crystal, space group, system, method, remark, result
isolated slab of 6 cation layers cut parallel to the (001) plane of β-Ga₂O₃ (space group C2/m), -, "indexed on a 12.2 × 3.0 × 5.8 Å cell, 2×1 cell, with 1 × (O replaced by 2 Cl) on each face per 37 Å² cell", r2SCAN+rVV10, not checked against measurements, "surface energy (mean of both faces, relative to the crystal and free HCl and H2O at 0 K) 0.88 J/m2; energy relative to the bulk β (C2/m) phase and free HCl and H2O at 0 K 169.9 meV per cation; energy change from the bare film (per O replaced by 2 Cl, taking up HCl and giving off H2O, negative if favorable) -2.309 eV; magnitude of the difference between its faces' vacuum levels 0.00 eV; change in ionisation energy from the bare film (from the bulk band edge, mean of both faces) -1.79 eV"
"slab model of the orthorhombic Pca21 Hf₀.₅Zr₀.₅O₂ (010) surface (free-standing, 6 cation layers)", -, "polar c axis, layer-by-layer Hf/Zr ordering, 1 adsorbed HF per face per 27 Å² surface unit cell", LDA on r2SCAN+rVV10 geometries, not checked against measurements, "surface energy (mean of both faces, relative to the crystal and free HF at 0 K) 0.47 J/m2; energy relative to the bulk monoclinic (P21/c) phase and free HF at 0 K 174.0 meV per cation; energy of the crystal that it was cut from relative to the bulk monoclinic (P21/c) phase 43.3 meV per cation; energy change from the bare film (per HF taken up, negative if favorable) -2.572 eV"
a free-standing (010) film of 12 cation layers cut from polar orthorhombic (Pca21) ZrO2, -, "polar axis c, bare", r2SCAN+rVV10, not checked against measurements, surface energy (mean of both faces) 2.09 J/m2; energy relative to the bulk monoclinic (P21/c) phase 326.7 meV per cation; energy of the crystal that it was cut from relative to the bulk monoclinic (P21/c) phase 34.8 meV per cation; magnitude of the difference between its faces' vacuum levels 0.00 eV
a free-standing (110) film of 12 cation layers cut from anatase (I41/amd) TiO2, -, with 1 H2O taken up on each face per 25 Å² cell, HSE06 on r2SCAN+rVV10 geometries, the same calculation in r2SCAN+rVV10 missed its lab check, "surface energy (mean of both faces, relative to the crystal and free H2O at 0 K) 0.33 J/m2; energy change from the bare film (per H2O taken up, negative if favorable) -1.426 eV"
substrate-free film of 3 cation planes cut parallel to (110) from a halite-type GaN crystal (Fm-3m), -, pristine surface, LDA on r2SCAN+rVV10 geometries, "not checked against measurements; unsure, as the film's gap is nearly or fully closed in r2SCAN+rVV10", surface energy (mean of both faces) 2.43 J/m2; energy relative to the bulk wurtzite (P63mc) phase 2144.9 meV per cation; magnitude of the difference between its faces' vacuum levels 0.00 eV
"slab model of the orthorhombic Pca21 HfO₂ (111) surface (free-standing, 3 cation layers)", -, "polar axis along c, 1×2 supercell, 1 O²⁻ transferred from the negative to the positive surface per 90 Å²", LDA on r2SCAN+rVV10 geometries, not checked against measurements, "surface energy (mean of both faces) 1.60 J/m2; energy relative to the bulk monoclinic (P21/c) phase 794.5 meV per cation; energy of the crystal that it was cut from relative to the bulk monoclinic (P21/c) phase 48.6 meV per cation; energy change from the bare film (per pair of charges put on the faces, negative if favorable) 0.092 eV; vacuum level at the polarization's positive face minus that at its negative face 0.19 eV"
a free-standing (100) film of 8 cation layers cut from rock salt (Fm-3m) MgO, -, "2×2 cell, with 5 H2O taken up on each face per 35 Å² cell", PBEsol on r2SCAN+rVV10 geometries, the same calculation in r2SCAN+rVV10 missed its lab check, "surface energy (mean of both faces, relative to the crystal and free H2O at 0 K) -1.08 J/m2; energy change from the bare film (per H2O taken up, negative if favorable) -0.911 eV"
Mo₃Si, "Pm3̄n, no. 223", "(211)-oriented surface, outer planes as cut: Mo2Si2/Mo2/Mo2/Mo2Si2 at depths of 0.0/0.5/1.5/2.0 Å", RPBE//rev-vdW-DF2, not checked against measurements, surface energy (at mid-range chemical potentials) 2.66 J/m2
a free-standing (01-11) film of 6 cation layers cut from hexagonal (P-3m1) La2O3, -, "indexed on a 3.9 × 3.9 × 6.1 Å cell, 2×1 cell, with 3 × (O replaced by NH) on each face per 55 Å² cell", LDA on r2SCAN+rVV10 geometries, not checked against measurements, "surface energy (mean of both faces, relative to the crystal and free NH3 and H2O at 0 K) 2.14 J/m2; energy relative to the bulk hexagonal (P-3m1) phase and free NH3 and H2O at 0 K 608.3 meV per cation; energy change from the bare film (per O replaced by NH, taking up NH3 and giving off H2O, negative if favorable) 1.459 eV"
unsupported (112̄0) slab of corundum-type α-Al₂O₃ (space group R3̄c) containing 6 cation layers, -, "indexed in a 4.8 × 4.8 × 13.0 Å basis, double-sided NH₃ adsorption, 2 per side per 36 Å² cell", LDA on r2SCAN+rVV10 geometries, not checked against measurements, "surface energy (mean of both faces, relative to the crystal and free NH3 at 0 K) 0.54 J/m2; energy relative to the bulk α (corundum, R-3c) phase and free NH3 at 0 K 100.3 meV per cation; energy change from the bare film (per NH3 taken up, negative if favorable) -2.065 eV"
substrate-free film of 6 cation layers cut parallel to (101̄0) from a wurtzite-type AlN crystal (P63mc), -, pristine surface, r2SCAN on r2SCAN+rVV10 geometries, not checked against measurements, surface energy (mean of both faces) 2.45 J/m2; energy relative to the bulk wurtzite (P63mc) phase 392.6 meV per cation; magnitude of the difference between its faces' vacuum levels 0.00 eV
"2-cation-layer CeO₂(111) slab (fluorite, Fm-3m) in vacuum", -, pristine surface, r2SCAN+rVV10, not checked against measurements, "surface energy (mean of both faces) 1.04 J/m2; energy relative to the bulk cubic (fluorite, Fm-3m) phase 828.4 meV per cation; magnitude of the difference between its faces' vacuum levels 0.00 eV"